{"formula": "CsCl-type LuMg", "xc": "SCAN", "density of states within about 0.2 eV of the Fermi energy [states/eV per atom]": 1.020, "average Fermi velocity [10⁵ m/s]": 4.162}
{"formula": "vanadium disulfide", "case": "two-dimensional crystal", "xc": "DFT-r2SCAN", "density of states within about 0.2 eV of the Fermi energy [states/eV per atom]": 0.773}
{"formula": "NbZrO4", "sg": "P4/mmm", "case": "+3.6% uniaxial strain along [110], other dimensions held", "xc": "DFT-PBE", "density of states within about 0.2 eV of the Fermi energy [states/eV per atom]": 0.771, "elastic strain energy [meV atom⁻¹]": 20.54, "axial stress under uniaxial loading (tensile positive) [GPa]": 16.45}
{"formula": "trigonal Mn2Sb2Sc", "sg": "P-3m1", "case": "-2.4% (0001) biaxial strain", "xc": "DFT-PBEsol", "density of states within about 0.2 eV of the Fermi energy [states/eV per atom]": 0.884, "largest on-site spin moment [μB]": 3.227, "elastic strain energy [meV atom⁻¹]": 7.348, "half-trace of the in-plane stress tensor (compression negative) [GPa]": -1.633}
{"formula": "HfTaNbSe6", "sg": "P3m1", "xc": "r²SCAN+rVV10", "density of states within about 0.2 eV of the Fermi energy [states/eV per atom]": 0.462}
{"formula": "δ′-niobium nitride", "xc": "DFT (LDA)", "density of states within about 0.2 eV of the Fermi energy [states/eV per atom]": 0.313, "average Fermi velocity [10⁵ m/s]": 4.129}
{"formula": "TiAl2", "sg": "Cmmm", "case": "-1.5% biaxial strain in the (001) plane", "xc": "DFT (LDA)", "density of states within about 0.2 eV of the Fermi energy [states/eV per atom]": 0.407, "elastic strain energy [meV atom⁻¹]": 5.559, "half-trace of the in-plane stress tensor (compression negative) [GPa]": -3.782}
{"formula": "rhombohedral FeLuNiO4", "sg": "R3m", "case": "-3% (0001) biaxial strain", "xc": "DFT-PBE", "remark": "doubtful", "density of states within about 0.2 eV of the Fermi energy [states/eV per atom]": 0.534, "DOS spin polarization near EF [%]": -80.54}